compound; symmetry; system; theory; E_surf [J m-2]
Ta3Hf2; No. 12; (110) surface, 8.8 Å film; DFT (LDA); 2.61